Computed values

According to r2SCAN, Zr₃Rh₂Cu [P4/mmm] has an a-axis length of 3.309 Å, a c-axis lattice parameter of 9.601 Å, a mass per unit volume of 8.577 g/cm3, a ⟨d_NN⟩ of 2.832 Å and a mean separation ⟨d⟩ between zirconium and its 8 closest neighbors of 2.835 Å.
According to r2SCAN, magnesium hexafluorogermanate [Fm3̄m] (on the lattice of MgTiF6) has a calculated energy band gap of 6.45 eV.
According to r2SCAN+SOC, Ti₃Ir₂AuGa₂Al [Amm2] has a volume of 15.4 A^3/atom.
According to r2SCAN, Bi₃O₄I [P4/mmm] (remark: without LO-TO splitting) has a highest Γ-point phonon frequency of 494 1/cm.